Computed values

LaCo4B (P6/mmm), (11-20) surface | r2SCAN | workfunction 3.7 eV
lutetium iridium boride LuIr₃B₂ (P6/mmm, No. 191) | r2SCAN | net spin moment 0.0 Bohr magnetons per atom
RbGeI3 (Pm-3m) | r2SCAN | formation energy from the elements -0.9 eV per atom
strontium magnesium phosphide Sr₂Mg₂P₃ (C2/m, No. 12) | r2SCAN | volume per atom 24 Å^3/atom